First-principles data

OFR2 predicts that a Pt-for-Fe substitution (site 2 of 4) in Mn-Fe-Pd-Ni compound MnFe4PdNi4 (space group P4mm) (25% Pt substitution) has a N(E) within ~0.4 eV of E_F of 0.914 states/eV per atom, a spin polarisation near the Fermi level of -40.47 % and a maximum local spin moment of 3.597 μB.